Simulation summary

We ran TM on intermetallic Pd$_2$ZnAl (space group Fm$\bar{3}$m) and found that its electronic DOS in a window of about ±0.4 eV centered on the Fermi energy is 0.380 states/eV per atom.